AgLaSeTe [R$\bar{3}$m]; PBEsol (remark: without LO-TO splitting); highest optical phonon frequency at Γ 177 cm-1
InGa2N2As [Imm2], (100) surface, 3.4 Å film; HSE06; calculated band gap 1.15 eV
stannite SnCdCu$_2$Se$_4$, arsenic substitutional on copper (AsCu), 12.5% As; HSE06 (remark: doubtful: the cell's symmetry or starting geometry may have kept it from a lower structure); calculated largest gap near E$_F$ 0.437 eV; calculated HOMO-LUMO gap 0.000 eV [observed: undoped SnCdCu2Se4 (tetragonal, I-42m): band gap 0.96 eV]
CoZrSi [Pnma], (100) slab, 16.0 Å film; rev-vdW-DF2; calculated band gap 0.00 eV
GaTiZr$_2$C [Cmcm]; HISS; atomic volume 16.5 A^3/atom
Fe5Ni7 [C2/m], (100) surface, 15.8 Å film; HSE06 (remark: doubtful: the cells may be in different spin or electronic states, so their differences needn't come from the stated change); magnetic moment per atom 1.75 μB/atom
In$_3$Hf$_{10}$Sb$_3$ [P$\bar{6}$2m], gallium substitutional on indium (GaIn), 1 in 6; optB88-vdW; mean density of states in a window of roughly ±0.4 eV centred on E$_F$ 0.619 states/eV per atom
AuPSe$_4$ [P$\bar{1}$], bismuth substitutional on selenium (BiSe) (site 3 of 4), 1 in 24; optB88-vdW (remark: doubtful: it includes the strain energy of another functional's geometry); substitutional energy 0.32 eV